Computed values

pristine ruthenium (0001) substrate, C atom (bonded to 3 H and N; one of 8 alike) of intact adsorbed Hf(NMe2)4, adsorbed at a surface density of 0.99 × 10¹⁴ per cm² by r²SCAN ΔSCF on r²SCAN+rVV10 geometries (remark: not checked against measurements) => core-level C 1s binding-energy shift (relative to C bonded to 3 H and N in gaseous Hf(NMe2)4, a mean over 8 such atoms, after adding the adsorbate-free surface's work function) -0.36 eV, initial-state part of the C 1s shift (relative to C bonded to 3 H and N in gaseous Hf(NMe2)4, a mean over 8 such atoms, after adding the adsorbate-free surface's work function) 2.07 eV, final-state (screening) part of the C 1s shift (relative to C bonded to 3 H and N in gaseous Hf(NMe2)4, a mean over 8 such atoms, after adding the adsorbate-free surface's work function) -2.43 eV
4H-carborundum, (P_Si + Ge_Si) complex, 4H polytype, charge +1, on the Si site with 4 C at 1.89 to 1.90 Å and the Si site with 4 C at 1.88 to 1.89 Å, atom: C with 1 P at 1.81 Å, 2 Si at 1.91 Å and 1 Ge at 1.99 Å, 1.8 Å from the defect by r²SCAN ΔSCF (remark: such values missed their lab check) => C 1s binding energy shift with respect to the corresponding site in the pristine bulk 1.16 eV, C 1s core-level shift with respect to the site-averaged pristine bulk value 1.18 eV, C 1s BE shift due to initial-state effects, relative to the same lattice site in the pristine bulk 1.30 eV, final-state contribution to the C 1s core-level shift relative to the same site in the perfect crystal -0.14 eV
bare GaN(10-10), C atom (bonded to H, N and C; one of 2 alike) of intact adsorbed pyridine, coverage 1.01 per nm² by r²SCAN ΔSCF on r²SCAN+rVV10 geometries (remark: not checked against measurements; less sure, as electrons probably drifted into a level that the hole pulls down) => C 1s CLS vs. C bound to H, N and another C in gas-phase C5H5N 0.07 eV, final-state (screening) part of the C 1s shift (relative to C bonded to H, N and C in gaseous pyridine) -1.50 eV
pristine tantalum (110) substrate, C atom (in C8H13Pt; bonded to 3 C) of reacted Pt(MeCp)Me3 (split into C8H13Pt (on Ta) and CH3 (on Ta)), adsorbed at a surface density of 0.81 × 10¹⁴ per cm² by PBEsol ΔSCF on r²SCAN+rVV10 geometries (remark: not checked against measurements; other products may be lower) => core-level C 1s binding-energy shift (relative to C bonded to 3 C and Pt in gaseous Pt(MeCp)Me3, after adding the adsorbate-free surface's work function) -1.54 eV
bare β-Ga₂O₃ (010) surface, C atom (in C4H12N2Si; bonded to 3 H and N; C-N 1.49 Å; one of 3 alike) of reacted SiH(NMe2)3 (split into C4H12N2Si (on Ga and O), H (on Ga) and C2H6N (on Ga)), adsorbed at a surface density of 0.73 × 10¹⁴ per cm² by HSE06 ΔSCF on r²SCAN+rVV10 geometries (remark: not checked against measurements; the surface is metastable, as it has a lower form; other products may be lower) => ΔBE(C 1s) vs. C bonded to 3 H and N in SiH(NMe2)3(g) 0.29 eV
pristine palladium (111) substrate, C atom (bonded to O and Mo, and to 2 Pd of the surface) of intact adsorbed Mo(CO)6, adsorbed at a surface density of 0.95 × 10¹⁴ per cm² by PBEsol ΔSCF on r²SCAN+rVV10 geometries (remark: not checked against measurements; at best metastable, as a reacted form is lower) => C 1s core-level shift (work function of the adsorbate-free surface added) with respect to C bound to O and Mo in gaseous molybdenum hexacarbonyl -2.40 eV
surface-hydroxylated m-HfO₂(-111) (2.3 OH_t and 2.3 OH_br per nm²), C atom (in C9H17HfN2O3; bonded to H, 2 C and Hf; one of 5 alike) of the adsorbed product of the step O-Hf(C5H5)(NMe2)2* + O3 → O-Hf(C5H5)(NMe2)(NMeCH2-OOOH)* (earlier: HfCp(NMe2)3 binds at O-H and loses NMe2 as HNMe2), adsorbed at a surface density of 0.76 × 10¹⁴ per cm² by r²SCAN ΔSCF on r²SCAN+rVV10 geometries (remark: not checked against measurements; the product may have lower forms) => C 1s CLS (zero at C attached to H, 2 C and Hf in gas-phase Hf(C5H5)(NMe2)3) -0.25 eV
a-Si₃N₄ with 4.3 NH₂ sites and 4.3 NH sites per nm² of surface, C atom (in C4H8O; bonded to 2 H and 2 C; one of 2 alike) of reacted butanal (inserted into a surface Si-N bond), adsorbed at a surface density of 0.86 × 10¹⁴ per cm² by r²SCAN ΔSCF on r²SCAN+rVV10 geometries (remark: not checked against measurements; one small patch, and a learned potential made the glass; the surface is metastable, as it has a lower form; other products may be lower) => core-level C 1s binding-energy shift (relative to C bonded to 2 H and 2 C in gaseous butanal, a mean over 2 such atoms) -1.93 eV, initial-state part of the C 1s shift (relative to C bonded to 2 H and 2 C in gaseous butanal, a mean over 2 such atoms) -0.77 eV, final-state (screening) part of the C 1s shift (relative to C bonded to 2 H and 2 C in gaseous butanal, a mean over 2 such atoms) -1.16 eV
bare InP(110), C atom (bonded to 3 H and Si; one of 3 alike) of intact adsorbed SiMe3Cl, coverage 0.68 per nm² by HSE06 ΔSCF on r²SCAN+rVV10 geometries (remark: not checked against measurements) => C 1s XPS chemical shift vs. C bonded to 3 H and one Si in gas-phase TMCS -0.28 eV
hydroxylated monoclinic ZrO2(-111), with 4.5 bridging OH per nm², C atom (bonded to 3 H and C; one of 4 alike) of intact adsorbed Zr(NEtMe)4, coverage 0.75 per nm² by r²SCAN ΔSCF on r²SCAN+rVV10 geometries (remark: not checked against measurements; a bond of the surface opens) => C 1s BE shift relative to C bonded to 3 H and C in isolated gas-phase TEMAZ -0.72 eV, initial-state part of the C 1s shift (relative to C bonded to 3 H and C in gaseous Zr(NEtMe)4) 0.31 eV, final-state (screening) part of the C 1s shift (relative to C bonded to 3 H and C in gaseous Zr(NEtMe)4) -1.03 eV
α-cristobalite SiO2(101) with 4.9 single silanols per nm², C atom (in C3H11HfO3Si; bonded to 3 H and Si; one of 3 alike) of the adsorbed product of the step Hf-O-H* + SiMe3(NMe2) → Hf-O-SiMe3* + HNMe2 (earlier: HfCl4 binds at O-H and loses Cl as HCl, then H2O replaces the grafted group's Cl with OH, releasing HCl (three times)), coverage 0.61 per nm² by r²SCAN ΔSCF on r²SCAN+rVV10 geometries (remark: not checked against measurements; the product may have lower forms) => C 1s core-electron binding energy (CEBE) relative to that of C with 3 H and one Si as bonded neighbours in the free Me3SiNMe2 molecule 0.00 eV
clean MgO(100), C atom (bonded to 3 H and N; one of 4 alike) of intact adsorbed Zr(NEtMe)4, adsorbed at a surface density of 0.71 × 10¹⁴ per cm² by r²SCAN ΔSCF on r²SCAN+rVV10 geometries (remark: not checked against measurements) => C 1s core-level binding-energy shift relative to C bonded to 3 H and N in gaseous Zr(NEtMe)4, averaged over 4 such atoms -0.82 eV, initial-state part of the C 1s shift (relative to C bonded to 3 H and N in gaseous Zr(NEtMe)4, a mean over 4 such atoms) 0.12 eV, final-state (screening) part of the C 1s shift (relative to C bonded to 3 H and N in gaseous Zr(NEtMe)4, a mean over 4 such atoms) -0.94 eV
gaseous ethylmethylamine (HNEtMe), C atom (bonded to 3 H and N), isolated gas-phase molecule by CCSD(T) with a fixed core hole on r²SCAN+rVV10 geometries => XPS chemical shift of C 1s vs. C bonded to 4 H in CH₄(g) 0.50 eV
W(110) surface with a 1/2 ML (2×1) oxygen overlayer in threefold sites, C atom (in CH3; bonded to 3 H, and to 3 W of the surface) of the adsorbed product of the step AlMe3 → AlMe2* + Me*, adsorbed at a surface density of 0.88 × 10¹⁴ per cm² by RPBE ΔSCF on r²SCAN+rVV10 geometries (remark: not checked against measurements; the product may have lower forms) => ΔBE(C 1s) vs. C bonded to 3 H and Al in AlMe3(g) (adsorbate-free surface work function added) -0.58 eV
pristine molybdenum (110) substrate, C atom (bonded to 3 H and N; C-N 1.47 Å; one of 7 alike) of intact adsorbed Mo(NMe2)4, adsorbed at a surface density of 0.89 × 10¹⁴ per cm² by RPBE ΔSCF on r²SCAN+rVV10 geometries (remark: not checked against measurements; partly dissociated, with a bond stretched by over 18%) => core-level C 1s binding-energy shift (relative to C bonded to 3 H and N in gaseous Mo(NMe2)4, after adding the adsorbate-free surface's work function) -0.75 eV
bare Rh(111), C atom (in C4CrO4; bonded to O and Cr, and to Rh of the surface; C-O 1.21 Å, C-Cr 1.90 Å, C-surface Rh 2.10 Å) of reacted Cr(CO)6 (split into C4CrO4 (on Rh) and 2 × CO (on Rh)), coverage 1.01 per nm² by RPBE ΔSCF on r²SCAN+rVV10 geometries (remark: not checked against measurements; other products may be lower) => C 1s BE shift (adsorbate-free surface WF added, ref. C bound to O and Cr in Cr(CO)₆ gas) -3.11 eV